Computed values

r2SCAN run on Ti substituting for Al at the metastable Σ5 (310)[001] symmetric tilt grain boundary in θ-CuAl2, substitutional at an Al site 0.4 Å from the GB plane, one solute per 0.91 nm² (remark: not checked against measurements) finished: segregation energy relative to a substitutional site in bulk CuAl2 (negative = favorable segregation) = -0.08 eV